First-principles data

hexagonal lithium chloride (P63/mmc, No. 194) | r²SCAN | elastic shear modulus: 22 GPa | modulus of elasticity in tension: 54 GPa [experimental value: LiCl (NaCl structure, Fm-3m): Young's modulus = 47.97 GPa (polycrystal, 298 K, Voigt-Reuss-Hill average of single-crystal constants, from single-crystal elastic constants); LiCl (rock salt, Fm-3m): shear modulus = 20.04 GPa (300 K, Hill average of single-crystal constants, ultrasonic pulse)]
BaIn2Ge6As2 (P-3m1) | r²SCAN | elastic shear modulus: 41 GPa | modulus of elasticity in tension: 99 GPa
CaGeO3 (I41/a) | r²SCAN | elastic shear modulus: 67 GPa | modulus of elasticity in tension: 172 GPa [experimental value: CaGeO3 (perovskite, Pnma): shear modulus = 109 GPa (isotropic aggregate value)]
tetragonal BaSrHfFePN2H (P4/nmm, No. 129) | r²SCAN | elastic shear modulus: 42 GPa | modulus of elasticity in tension: 105 GPa
monoclinic MnFeSi2 (P21, No. 4) | r²SCAN | elastic shear modulus: 119 GPa | modulus of elasticity in tension: 295 GPa
tetragonal Ag2CdGeTe4 (P-42m, No. 111) | r²SCAN+rVV10 | elastic shear modulus: 12 GPa | modulus of elasticity in tension: 33 GPa
orthorhombic Sr2Mn2P2NH (Cmcm, No. 63) | r²SCAN | elastic shear modulus: 24 GPa | modulus of elasticity in tension: 63 GPa
CdCl2-type nickel dichloride | r²SCAN+U+rVV10 | elastic shear modulus: 18 GPa | modulus of elasticity in tension: 45 GPa